gallium monophosphide, substitutional H impurity at the P site
functional: r2SCAN with HSE06 band edges
remark: a charge may not be stable
acceptor level (0/-) above Ev: 1.51 eV
acceptor level (0/-) below Ec: 0.75 eV
double acceptor level (-/2-) above Ev: 1.73 eV
double acceptor level (-/2-) below Ec: 0.53 eV

t-hafnium(IV) oxide, Fe interstitial defect
functional: DD-RSH-CAM
remark: a lower state may be missing; less sure for a partly filled d or f shell; an unsure finite-size correction; this method missed its lab check
transition level (6+/5+) above Ev: 1.50 eV
transition level (6+/5+) below Ec: 5.81 eV